intermetallic LaSc2Co (space group C2/m) by r2SCAN -> formation energy -0.04 eV per atom
ordered Rb0.5K1.5PtAs (space group Pm) by r²SCAN+rVV10 -> formation energy -0.53 eV per atom
thulium copper oxide Tm2Cu2O5 (space group Pna21) by r²SCAN+U -> formation energy -2.62 eV per atom
intermetallic SrRu4Sn6 (space group I-42m) by r2SCAN -> formation energy -0.27 eV per atom
Y2ScMg (space group P4mm) by r2SCAN -> formation energy 0.00 eV per atom
intermetallic Y2CoIrAl (space group Imm2) by r2SCAN -> formation energy -0.63 eV per atom
Ir2AuZn8 (space group Cmmm) by r2SCAN -> formation energy -0.19 eV per atom
Hg3O6S (space group P31) by r2SCAN -> formation energy -0.89 eV per atom [experimental value: Hg3O6S (schuetteite, P3121): formation enthalpy -932.4 kJ/mol (298.15 K)]
cesium ytterbium bismuth phosphide Cs2Yb2BiP (space group P4mm) by r²SCAN+rVV10 -> formation energy -0.90 eV per atom
Ag4Zn5Ga (space group P4/mmm) by r2SCAN -> formation energy 0.01 eV per atom
barium gallium arsenide Ba3GaAs3 (space group Pnma) by r²SCAN+rVV10 -> formation energy -1.24 eV per atom
PtCuZn6 (space group R-3m) by r2SCAN -> formation energy -0.19 eV per atom
CuP2O6 (space group C2/c) by r2SCAN -> formation energy -1.94 eV per atom
intermetallic In6Ga5Sn (space group C2/m) by r2SCAN -> formation energy 0.08 eV per atom
SrZrF6 (space group Fm-3m) by r2SCAN -> formation energy -4.11 eV per atom
C14H32B2MnO18 (space group P-1) by r²SCAN+rVV10 -> formation energy -0.85 eV per atom
intermetallic PdPt2Cu2 (space group Cmmm) by r2SCAN -> formation energy -0.06 eV per atom
NiAmAtO6 (space group P312) by r²SCAN+U -> formation energy -1.43 eV per atom
barium lanthanum copper telluride BaLaCuTe3 (space group P21/m) by r²SCAN+rVV10 -> formation energy -1.50 eV per atom
intermetallic MgPt2Au8 (space group C2/m) by r2SCAN -> formation energy -0.14 eV per atom
Cs2NaAlAs2 (space group Ibam) by r²SCAN+rVV10 -> formation energy -0.75 eV per atom
silver titanium telluride AgTi2Te4 (space group P-1) by r²SCAN+rVV10 -> formation energy -0.66 eV per atom
strontium copper oxide Sr2Cu2O5 (space group Ima2) by r2SCAN -> formation energy -1.71 eV per atom
NiPt3 (space group Imm2) by r2SCAN -> formation energy -0.03 eV per atom
Heusler Rh2MnSn (space group Fm-3m) by r2SCAN -> formation energy -0.60 eV per atom
LiCa2CoH6 (space group Fm-3m) by r2SCAN -> formation energy -0.56 eV per atom
silver iron fluoride Ag2FeF6 (space group C2/m) by r²SCAN+U -> formation energy -1.85 eV per atom
rubidium copper bromide RbCuBr6 (space group P-1) by r²SCAN+rVV10 -> formation energy -0.64 eV per atom
AcAgF4 (space group P4/mmm) by r2SCAN -> formation energy -3.35 eV per atom
francium neptunium oxide FrNp3O9 (space group P2/m) by r2SCAN -> formation energy -3.01 eV per atom
thallium scandium vanadium selenide Tl3Sc2VSe6 (space group C2/m) by r²SCAN+rVV10 -> formation energy -1.22 eV per atom
Bi3GaSe6 (space group Cmc21) by r²SCAN+rVV10 -> formation energy -0.44 eV per atom